Compound	Symmetry	Case	Functional	Remark	Result
LaIr₂GeP	No. 129	-	DFT-PBEsol	without LO-TO splitting	top zone-centre optical mode 442 1/cm
Ga4B2P4SbAs	C222	-	DFT-r2SCAN	-	heat of formation -0.14 eV per atom
KCr₅Se₈	No. 12	neutral Se interstitial, 28-atom cell	r2SCAN+rVV10	-	calculated width of the largest electronic gap close to EF 0.277 eV; calculated occupied-unoccupied gap 0.277 eV
Ga₃BNAs₃(010) surface	No. 8	7.3 Å film	r2SCAN+rVV10	-	calculated Eg (direct) 1.315 eV
Ca₂Ti₂SO₅	No. 42	-	BEEF-vdW	doubtful: it includes the strain energy of another functional's geometry	heat of formation -2.94 eV per atom
In₂GaTe₂Se(100) surface	No. 44	8.4 Å film	MS-PBEl	-	electron work function 4.47 eV
Mg₃BeTe₄	No. 215	-	DFT-r2SCAN	-	density 4.003 g/cm^3; nearest-neighbor distance averaged over all atoms 2.612 Å; lattice constant a 6.263 Å; average distance d_avg from Be to the 4 nearest atoms 2.506 Å; average distance d_avg from Mg to the 4 nearest atoms 2.788 Å
YbCu₂	No. 194	Pd replacing Cu (site 1 of 2), 1 in 24	DFT (LDA)	doubtful	density of states within about 0.4 eV of the Fermi energy 0.475 states/eV per atom
Sc₃Zn₄Si₂(101̄0) surface	No. 189	11.1 Å film	DFT-r2SCAN	-	γ_surf 1.60 J/m2
Re₂STe₃	No. 2	2D form, 2 layers	HSE06+D3	-	energy of cleavage 0.33 J/m2
B2 PdCu	-	Pt replacing Cu, 3.12% Pt	DFT-PBEsol	doubtful	density of states within about 0.4 eV of the Fermi energy 1.113 states/eV per atom
In₃GaAl₄N₈	No. 156	P replacing N (site 2 of 8), 1 in 32	r2SCAN+rVV10	-	calculated width of the largest electronic gap close to EF 0.420 eV; calculated occupied-unoccupied gap 0.420 eV